DFT results

r2SCAN+rVV10 with HSE06 band edges predicts that the Ti2CCl2/ML SnSe2 contact (remark: this method failed a lab check: a barrier's change between two contacts, against spectra) has an electron barrier height of 0.202 eV and a hole barrier height of 1.233 eV.